First-principles data

SevenNet-l3i5 (machine-learned potential) run on HfCo₃ [No. 221] (remark: without LO-TO splitting) finished: highest optical phonon frequency at Γ = 215 cm-1